DFT results

Y4GaTe3 (space group No. 13) by r²SCAN+rVV10 -> 4d-projected local density of states at the Fermi level per eV per yttrium atom 0.49, 4s-projected local density of states at the Fermi level per eV per gallium atom 0.002, 4p-projected local density of states at the Fermi level per eV per gallium atom 0.16, 5s-projected local density of states at the Fermi level per eV per tellurium atom 0.003, 5p-projected local density of states at the Fermi level per eV per tellurium atom 0.054
ZrIr3Al2 (space group P4/mmm) by r²SCAN -> 4d-projected local density of states at the Fermi level per eV per zirconium atom 0.60, 5d-projected local density of states at the Fermi level per eV per iridium atom 0.22, 3p-projected local density of states at the Fermi level per eV per aluminum atom 0.099
Sr3Ni2Rh7 (space group No. 166) by r²SCAN -> 4d-projected local density of states at the Fermi level per eV per strontium atom 0.17, 3d-projected local density of states at the Fermi level per eV per nickel atom 1.05, 4d-projected local density of states at the Fermi level per eV per rhodium atom 0.96
Nb2WFe5B2 (space group No. 127) by r²SCAN -> 4d-projected local density of states at the Fermi level per eV per niobium atom 0.58, 5d-projected local density of states at the Fermi level per eV per tungsten atom 0.37, 3d-projected local density of states at the Fermi level per eV per iron atom 0.54, 2p-projected local density of states at the Fermi level per eV per boron atom 0.14